Computed values

With ωB97M-V/SMD//B3LYP-D4 with no outer waters, we obtain for the [In(C₆H₅O)(H₂O)₅]²⁺ complex in water (octahedral, singlet, ligand bound by 1 phenolic O; ligand, in any protonation state: phenolate) a q_IAO(In) of 1.69 e, an intrinsic atomic orbital charge on the phenolate ligand of -0.63 e, an average IAO charge per water ligand of 0.19 e and an IAO partial charge of the most positively charged hydrogen atom of 0.446 e.

Calculations on the [In(C₃H₆NO₃)(H₂O)₄]²⁺ complex in water (octahedral, singlet, ligand bound by 1 amine N and 1 carboxyl O, protonated at alcohol O; ligand, in any protonation state: L-serinate) with ωB97M-V/SMD//B3LYP-D4 with no outer waters yield a q_IAO(In) of 1.67 e, an intrinsic atomic orbital charge on the L-serinate ligand of -0.36 e, an average IAO charge per water ligand of 0.17 e and an IAO partial charge of the most positively charged hydrogen atom of 0.447 e.